[GGA-PBEsol] CaMnSi in P4/nmm, (100) surface plane, film 5.8 angstroms in thickness: WF = 3.18 eV